First-principles data

CoRh18Zn10B8 (P4/mbm) | r2SCAN meta-GGA | volume: 12.1 Å³/atom
Hf$_{36}$GaSi$_{17}$C$_{18}$ (P-6m2), NM calculation | r2SCAN meta-GGA | energy of formation: -0.85 eV/atom
Ba3Si6O9N4 (P3) | HSE06 hybrid DFT | calculated least direct gap: 6.33 eV
ScCrC$_{2}$ (10-11) surface (P6$_{3}$/mmc) | r2SCAN meta-GGA | surface energy: 2.23 J/m2